First-principles data

According to PBEsol, W randomly substituted for Ir in iridium (Fm-3m) (2.9 for every 100 atomic sites of the perfect crystal) has a typical nearest-neighbor distance d(W–W) of 4.50 Å, a typical d<sub>NN</sub>(W→Ir) of 2.67 Å and a typical nearest-neighbor distance d(Ir–Ir) of 2.69 Å.